compound, space group, system, method, remark, result
amorphous In-Zn oxide (In:Zn = 5:1), -, "In atom (bonded to 6 O; to 5 O without the defect; 2.90 Å from the defect) at an O vacancy (charge +2; the missing O was bonded to 4 In; nearest metals In at 1.8 Å, In at 2.4 Å, In at 2.9 Å, In at 3.0 Å and Zn at 3.2 Å)", DFT (r2SCAN), "such values missed their lab check, which had only other elements; a learned potential made the glass", C_Q(¹¹⁵In) -236 MHz; quadrupolar asymmetry parameter ηQ 0.12
cubic ordered Ga0.75Al0.25P, "P-43m, cubic", "tantalum in an interstitial position (Ta_i), ordered phase of the alloy", DD-RSH-CAM, a lower state may be missing; this method missed its lab check on levels, zero-phonon line (ZPL) for electron capture at q = +2 1.25 eV; reorganisation energy λ for electron capture by a centre of charge +2 0.15 eV; mean phonon energy of the q → q − 1 electron-capture transition with q = +2 30 meV; Huang–Rhys factor (lower bound) for electron capture in the +2 charge state 4.9; classical electron capture barrier for charge state +2 2.04 eV; luminescence peak if a centre of charge +2 captures an electron radiatively 1.10 eV
As dangling bond (backed by three Ga) near the interface of HfO2 on GaAs(110), -, "1.2 Å into the GaAs from interface 2, the lower (110) face of GaAs against HfO2, total charge 0, reaction: As• + NH3 → As-NH2 + H", LC-ωPBE, "one path at one site in one model; the released atom ends up bonded, not free; not checked against measurements", "EIS − E(DB⁰) − E(NH3, gas) -0.35 eV; apparent activation energy relative to the separated neutral dangling bond and gas-phase NH3 2.25 eV; relative energy of the final state (zero: separated neutral dangling bond and NH3 gas molecule) 1.95 eV"
β-Si3N4(0001) with 6.0 NH2 and 6.0 NH per nm², -, "etch step (*N)2(*NH)Zr(NH2) + HF(g) + H2O(g) → (*N)2(*NH)ZrF + H2O(g) + NH3(g) (HF replacing NH2, with H2O as the proton's relay; Zr in place of the reacting Si atom; the site also has a dative bond to *NH), 1.50 nm² cell", r²SCAN+rVV10, -, zero-point correction ΔE_ZPE to the energy of reaction from isolated reactants to isolated products 0.07 eV